Simulation summary

formula & functional & shortest C-Ru distance (adsorbate C, surface Ru) [angstrom] & d$_{max}$(C-C) within the adsorbate [angstrom] \\
\hline
cyclo[C(CHCH2)CHCHCHCH] adsorbed on Ru(0001) & rev-vdW-DF2 & 2.15 & 1.48 \\